Computed values

InGaAlP3 (space group Cc, No. 9) | PET-OMat-S+D3(BJ) (machine-learned potential) | ΔHf -0.39 eV atom⁻¹
Mg4Pt5Al (space group P4/mmm) | HSE06 (remark: doubtful: it includes the strain energy of another functional's geometry) | ΔHf -1.04 eV atom⁻¹
Hf2TaS3Se3 (space group R3) | LDA (remark: doubtful: it includes the strain energy of another functional's geometry) | ΔHf -1.31 eV atom⁻¹
ScWN3 (space group P21/m, No. 11) | LDA (remark: doubtful: it includes the strain energy of another functional's geometry) | ΔHf -1.25 eV atom⁻¹
Cd2HgTe3 (space group Imm2, No. 44) | r²SCAN+D3(BJ)-ATM+SOC (remark: doubtful: it includes the strain energy of another functional's geometry) | ΔHf -0.42 eV atom⁻¹
Pd5Sn (space group Cmmm, No. 65) | r²SCAN+SOC (remark: doubtful: it includes the strain energy of another functional's geometry) | ΔHf -0.35 eV atom⁻¹
LaIrZn (space group P-62m, No. 189) | WC (remark: doubtful: it includes the strain energy of another functional's geometry) | ΔHf -0.57 eV atom⁻¹
Zr2GaN (space group R3m, No. 160) | LDA (remark: doubtful: it includes the strain energy of another functional's geometry) | ΔHf -1.41 eV atom⁻¹